DFT results

DD-PBE0 + transition-state theory with r2SCAN prefactors gives H_i in a-InGaZnO4 (quench rate 270 K/ps) (168-atom sample no. 7) (remark: a learned potential made the glass; the activation energy is too high, to judge by measurements) a log10 of the defect diffusion coefficient in cm²/s for charge state +1 at 100 °C of -17.6, a log10 of the defect diffusion coefficient in cm²/s for charge state +1 at 200 °C of -14.0, a log10 of the defect diffusion coefficient in cm²/s for charge state +1 at 300 °C of -11.7 and a log10 of the defect diffusion coefficient in cm²/s for charge state +1 at 400 °C of -10.1.